Simulation summary

| formula | space group | case | functional | number of vacant Ge sites left | number of vacant Si sites left | number of atoms left out of place (interstitial, shifted or on another element's site) | number of atoms that took a like atom's site | final distance of the struck atom from its site [Å] |
|---|---|---|---|---|---|---|---|---|
| ordered Si₀.₅Ge₀.₅ | #216 | PKA on the Ge sublattice, E_PKA = 17.2 eV, single run, coordination 4 Si, 144-atom box, 0 K, recoil angle ≈3° to [100] and 52° to a PKA-to-neighbor bond vector, impact parameter b = 1.8 Å for Si 4.2 Å ahead | r2SCAN molecular dynamics | 0.00 | 1 | 2 | 1 | 5.4 |